TiRuIrAl(1 1 0) surface in No. 216, d_slab = 6.4 Å
functional: DFT (LDA)
work function: 4.9 eV

Cd2HgTe3(0 1 0) surface in No. 9, d_slab = 6.9 Å
functional: DFT (PBEsol)
ionization energy: 5.2 eV

CuAl4(10-11) surface in No. 166, d_slab = 9.7 Å
functional: DFT (LDA)
work function: 4.3 eV

Ti2WCu in No. 123
functional: r²SCAN+rVV10
density of states within about 0.4 eV of the Fermi level: 0.942 states/eV per atom

Sc3Ag2RhGe3 in No. 38
functional: r²SCAN+SOC
theoretical band gap: 0.0 eV

ScWO4(0 1 0) surface in No. 65, d_slab = 6.9 Å
functional: DFT (PBEsol)
work function: 4.6 eV

Hf4FeGa in P4/mcc, Al substituting for Ga, 1 in 4
functional: MACE-MPA-0 (machine-learned potential)
substitution energy: 0.4 eV

Pd3In2As in Cmc21
functional: hybrid DFT (HSE06)
density of states within about 0.4 eV of the Fermi level: 0.357 states/eV per atom